Calculated properties

AuRbPo₂ (P4/mbm) / r2SCAN+rVV10 / electron mass m* in the basal (ab) plane 1.5 m_0 / effective mass of electrons along the crystallographic c axis 0.23 m_0
IrFe₄Ta (F4̄3m) / r2SCAN with spin–orbit coupling / spin magnetization 1.51 T
K₅AtO₆ (C2/m) / r²SCAN / occupation n_3p per K atom 6.0 / DOS-weighted average of E − E_VBM over occupied K 3p states -12.07 eV / occupation n_6p per At atom 1.6 / DOS-weighted average of E − E_VBM over occupied At 6p states -4.63 eV / occupation n_2p per O atom 5.1 / DOS-weighted average of E − E_VBM over occupied O 2p states -1.18 eV
GaMnCs₂S₄ (Fddd) / r2SCAN+rVV10 shifted to the HSE06 gap / refractive index along the a axis at 589 nm 2.42 / refractive index n along [010] at λ = 589 nm 2.16 / refractive index along the c axis at 589 nm 1.65